First-principles data

formula	system	functional	remark	result
gas-phase reaction [Zn(NiPr2)2]2 → 2 Zn(NiPr2)2	-	a collision-limit estimate on ωB97M(2)//PBE0-D3(BJ)	not checked against measurements	upper limit of log10 k∞ (k∞ in s⁻¹) at 200 °C 12.8
the gas-phase reaction Cu(acac)(PEt3) → Cu(acac) + PEt3	acac: acetylacetonato	a collision-limit estimate on r²SCAN-D4//PBE0-D3(BJ)	not checked against measurements	upper limit of log10 k∞ (k∞ in s⁻¹) at 200 °C -4.9; upper limit of log10 k∞ (k∞ in s⁻¹) at 300 °C -0.8; upper limit of log10 k∞ (k∞ in s⁻¹) at 400 °C 2.1
the gas-phase reaction HfF3(OH) → HfF3 + OH	-	a collision-limit estimate on CCSD(T)//PBE0-D3(BJ)	not checked against measurements	upper limit of log10 k∞ (k∞ in s⁻¹) at 200 °C -44.8; upper limit of log10 k∞ (k∞ in s⁻¹) at 300 °C -34.0; upper limit of log10 k∞ (k∞ in s⁻¹) at 400 °C -26.5
the gas-phase reaction HfCl3(acac) → HfCl2(acac) + Cl	acac: acetylacetonato	a collision-limit estimate on ωB97M-V//PBE0-D3(BJ)	not checked against measurements	upper limit of log10 k∞ (k∞ in s⁻¹) at 200 °C -31.3; upper limit of log10 k∞ (k∞ in s⁻¹) at 300 °C -23.0; upper limit of log10 k∞ (k∞ in s⁻¹) at 400 °C -17.1
the gas-phase reaction GeH2(PMe3) → GeH2 + PMe3	-	a collision-limit estimate on ωB97M-V//PBE0-D3(BJ)	not checked against measurements	upper limit of log10 k∞ (k∞ in s⁻¹) at 200 °C 2.2; upper limit of log10 k∞ (k∞ in s⁻¹) at 300 °C 4.8; upper limit of log10 k∞ (k∞ in s⁻¹) at 400 °C 6.6
gas-phase reaction AsH2(tBu) → AsH2 + tBu	-	a collision-limit estimate on ωB97M-V//PBE0-D3(BJ)	not checked against measurements	upper limit of log10 k∞ (k∞ in s⁻¹) at 200 °C -6.5; upper limit of log10 k∞ (k∞ in s⁻¹) at 300 °C -2.0; upper limit of log10 k∞ (k∞ in s⁻¹) at 400 °C 1.1
the gas-phase reaction BMe2(NEt2) → BMe(NEt2) + Me	-	a collision-limit estimate on ωB97M-V//PBE0-D3(BJ)	not checked against measurements	upper limit of log10 k∞ (k∞ in s⁻¹) at 200 °C -29.2; upper limit of log10 k∞ (k∞ in s⁻¹) at 300 °C -20.8; upper limit of log10 k∞ (k∞ in s⁻¹) at 400 °C -14.9
gas-phase reaction Rh(hfac)(chd) → Rh(chd) + hfac	chd: 1,3-cyclohexadiene, hfac: hexafluoroacetylacetonato	a collision-limit estimate on r²SCAN-D4//PBE0-D3(BJ)	not checked against measurements; a structure keeps a stray imaginary mode	upper limit of log10 k∞ (k∞ in s⁻¹) at 200 °C -33.3; upper limit of log10 k∞ (k∞ in s⁻¹) at 300 °C -23.6; upper limit of log10 k∞ (k∞ in s⁻¹) at 400 °C -16.8
gas-phase reaction SnMe3Cl → SnMe3 + Cl	-	a collision-limit estimate on r²SCAN-D4//PBE0-D3(BJ)	not checked against measurements	upper limit of log10 k∞ (k∞ in s⁻¹) at 200 °C -28.5; upper limit of log10 k∞ (k∞ in s⁻¹) at 300 °C -20.6; upper limit of log10 k∞ (k∞ in s⁻¹) at 400 °C -15.0
gas-phase reaction BiH2(OSiMe3) → BiH2 + OSiMe3	-	a collision-limit estimate on CCSD(T)//PBE0-D3(BJ)	not checked against measurements	upper limit of log10 k∞ (k∞ in s⁻¹) at 200 °C -15.0; upper limit of log10 k∞ (k∞ in s⁻¹) at 300 °C -9.2; upper limit of log10 k∞ (k∞ in s⁻¹) at 400 °C -5.1
gas-phase reaction PtI2 → PtI + I	-	a collision-limit estimate on CCSD(T)//PBE0-D3(BJ)	not checked against measurements; spin-orbit coupling is treated only roughly; a large T1 diagnostic; the program warned about an electronic state	upper limit of log10 k∞ (k∞ in s⁻¹) at 200 °C -7.5; upper limit of log10 k∞ (k∞ in s⁻¹) at 300 °C -3.2; upper limit of log10 k∞ (k∞ in s⁻¹) at 400 °C -0.2
gas-phase reaction LiMe → Li + Me	-	a collision-limit estimate on CCSD(T)//PBE0-D3(BJ)	not checked against measurements	upper limit of log10 k∞ (k∞ in s⁻¹) at 200 °C -6.2; upper limit of log10 k∞ (k∞ in s⁻¹) at 300 °C -2.3; upper limit of log10 k∞ (k∞ in s⁻¹) at 400 °C 0.3
gas-phase reaction Zr(OMe)3(OEt) → Zr(OMe)2(OEt) + OMe	-	a collision-limit estimate on PBE0-D3(BJ)	not checked against measurements	upper limit of log10 k∞ (k∞ in s⁻¹) at 200 °C -29.6; upper limit of log10 k∞ (k∞ in s⁻¹) at 300 °C -20.9; upper limit of log10 k∞ (k∞ in s⁻¹) at 400 °C -14.8
gas-phase reaction LaCp3(PMe3) → LaCp3 + PMe3	-	a collision-limit estimate on ωB97M(2)//PBE0-D3(BJ)	not checked against measurements	upper limit of log10 k∞ (k∞ in s⁻¹) at 200 °C 8.8; upper limit of log10 k∞ (k∞ in s⁻¹) at 300 °C 10.5; upper limit of log10 k∞ (k∞ in s⁻¹) at 400 °C 11.8
gas-phase reaction Sn(OAc)2 → Sn(OAc) + OAc	-	a collision-limit estimate on PBE0-D3(BJ)	not checked against measurements	upper limit of log10 k∞ (k∞ in s⁻¹) at 200 °C -22.9; upper limit of log10 k∞ (k∞ in s⁻¹) at 300 °C -15.5; upper limit of log10 k∞ (k∞ in s⁻¹) at 400 °C -10.3
gas-phase reaction SbCl2(NMe2) → SbCl2 + NMe2	-	a collision-limit estimate on ωB97M-V//PBE0-D3(BJ)	not checked against measurements	upper limit of log10 k∞ (k∞ in s⁻¹) at 200 °C -6.3; upper limit of log10 k∞ (k∞ in s⁻¹) at 300 °C -1.9; upper limit of log10 k∞ (k∞ in s⁻¹) at 400 °C 1.2
gas-phase reaction Ru(iPr-fmd)2 → Ru(iPr-fmd) + iPr-fmd	iPr-fmd: N,N'-diisopropylformamidinato	a collision-limit estimate on PBE0-D3(BJ)	not checked against measurements; a ground state's spin is unsure	upper limit of log10 k∞ (k∞ in s⁻¹) at 200 °C -24.5; upper limit of log10 k∞ (k∞ in s⁻¹) at 300 °C -16.4; upper limit of log10 k∞ (k∞ in s⁻¹) at 400 °C -10.7
the gas-phase reaction Fe(iPr-amd)3 → Fe(iPr-amd)2 + iPr-amd	iPr-amd: N,N'-diisopropylacetamidinato	a collision-limit estimate on r²SCAN-D4//PBE0-D3(BJ)	not checked against measurements; a ground state's spin is unsure	upper limit of log10 k∞ (k∞ in s⁻¹) at 200 °C 0.8; upper limit of log10 k∞ (k∞ in s⁻¹) at 300 °C 4.5; upper limit of log10 k∞ (k∞ in s⁻¹) at 400 °C 7.2
gas-phase reaction BMe3(NH3) → BMe3 + NH3	-	a collision-limit estimate on ωB97M(2)//PBE0-D3(BJ)	not checked against measurements	upper limit of log10 k∞ (k∞ in s⁻¹) at 200 °C 12.4
the gas-phase reaction TaF4(SMe) → TaF4 + SMe	-	a collision-limit estimate on r²SCAN-D4//PBE0-D3(BJ)	not checked against measurements	upper limit of log10 k∞ (k∞ in s⁻¹) at 200 °C -16.2; upper limit of log10 k∞ (k∞ in s⁻¹) at 300 °C -10.2; upper limit of log10 k∞ (k∞ in s⁻¹) at 400 °C -5.9
gas-phase reaction GaMe2(NMe2) → GaMe2 + NMe2	-	a collision-limit estimate on r²SCAN-D4//PBE0-D3(BJ)	not checked against measurements	upper limit of log10 k∞ (k∞ in s⁻¹) at 200 °C -14.5; upper limit of log10 k∞ (k∞ in s⁻¹) at 300 °C -8.6; upper limit of log10 k∞ (k∞ in s⁻¹) at 400 °C -4.4
gas-phase reaction SnCl3(NH2) → SnCl3 + NH2	-	a collision-limit estimate on PBE0-D3(BJ)	not checked against measurements	upper limit of log10 k∞ (k∞ in s⁻¹) at 200 °C -13.6; upper limit of log10 k∞ (k∞ in s⁻¹) at 300 °C -8.1; upper limit of log10 k∞ (k∞ in s⁻¹) at 400 °C -4.3
gas-phase reaction AgCl(vtms) → AgCl + SiMe3(vinyl)	vtms: vinyltrimethylsilane	a collision-limit estimate on CCSD(T)//PBE0-D3(BJ)	not checked against measurements	upper limit of log10 k∞ (k∞ in s⁻¹) at 200 °C 3.2; upper limit of log10 k∞ (k∞ in s⁻¹) at 300 °C 5.8; upper limit of log10 k∞ (k∞ in s⁻¹) at 400 °C 7.6
the gas-phase reaction B(CF3)Cl2 → B(CF3)Cl + Cl	-	a collision-limit estimate on r²SCAN-D4//PBE0-D3(BJ)	not checked against measurements	upper limit of log10 k∞ (k∞ in s⁻¹) at 200 °C -37.7; upper limit of log10 k∞ (k∞ in s⁻¹) at 300 °C -28.1; upper limit of log10 k∞ (k∞ in s⁻¹) at 400 °C -21.4
gas-phase reaction Cu(acac)(PMe3) → Cu(acac) + PMe3	acac: acetylacetonato	a collision-limit estimate on ωB97M-V//PBE0-D3(BJ)	not checked against measurements	upper limit of log10 k∞ (k∞ in s⁻¹) at 200 °C -0.7; upper limit of log10 k∞ (k∞ in s⁻¹) at 300 °C 2.6; upper limit of log10 k∞ (k∞ in s⁻¹) at 400 °C 4.8
gas-phase reaction SiCp(OMe)3 → Si(OMe)3 + Cp	-	a collision-limit estimate on CCSD(T)//PBE0-D3(BJ)	not checked against measurements	upper limit of log10 k∞ (k∞ in s⁻¹) at 200 °C -17.1; upper limit of log10 k∞ (k∞ in s⁻¹) at 300 °C -10.6; upper limit of log10 k∞ (k∞ in s⁻¹) at 400 °C -6.1
gas-phase reaction SiCl3(NMe2) → SiCl3 + NMe2	-	a collision-limit estimate on CCSD(T)//PBE0-D3(BJ)	not checked against measurements	upper limit of log10 k∞ (k∞ in s⁻¹) at 200 °C -25.9; upper limit of log10 k∞ (k∞ in s⁻¹) at 300 °C -18.0; upper limit of log10 k∞ (k∞ in s⁻¹) at 400 °C -12.4
the gas-phase reaction In(acnac) → In + acnac	acnac: 4-methylamino-3-penten-2-onato	a collision-limit estimate on ωB97M-V//PBE0-D3(BJ)	not checked against measurements; spin-orbit coupling is treated only roughly	upper limit of log10 k∞ (k∞ in s⁻¹) at 200 °C -20.6; upper limit of log10 k∞ (k∞ in s⁻¹) at 300 °C -14.1; upper limit of log10 k∞ (k∞ in s⁻¹) at 400 °C -9.5
gas-phase reaction AlCl2(OMe) → AlCl(OMe) + Cl	-	a collision-limit estimate on ωB97M(2)//PBE0-D3(BJ)	not checked against measurements	upper limit of log10 k∞ (k∞ in s⁻¹) at 200 °C -36.6; upper limit of log10 k∞ (k∞ in s⁻¹) at 300 °C -27.3; upper limit of log10 k∞ (k∞ in s⁻¹) at 400 °C -20.7
gas-phase reaction ZnCl(NHtBu) → ZnCl + NHtBu	-	a collision-limit estimate on CCSD(T)//PBE0-D3(BJ)	not checked against measurements	upper limit of log10 k∞ (k∞ in s⁻¹) at 200 °C -19.0; upper limit of log10 k∞ (k∞ in s⁻¹) at 300 °C -12.5; upper limit of log10 k∞ (k∞ in s⁻¹) at 400 °C -7.8
the gas-phase reaction BCl(OiPr)2 → B(OiPr)2 + Cl	-	a collision-limit estimate on PBE0-D3(BJ)	not checked against measurements	upper limit of log10 k∞ (k∞ in s⁻¹) at 200 °C -38.4; upper limit of log10 k∞ (k∞ in s⁻¹) at 300 °C -28.7; upper limit of log10 k∞ (k∞ in s⁻¹) at 400 °C -21.8
the gas-phase reaction Hf(NHMe)(NMe2)3 → Hf(NMe2)3 + NHMe	-	a collision-limit estimate on r²SCAN-D4//PBE0-D3(BJ)	not checked against measurements	upper limit of log10 k∞ (k∞ in s⁻¹) at 200 °C -23.9; upper limit of log10 k∞ (k∞ in s⁻¹) at 300 °C -16.4; upper limit of log10 k∞ (k∞ in s⁻¹) at 400 °C -11.2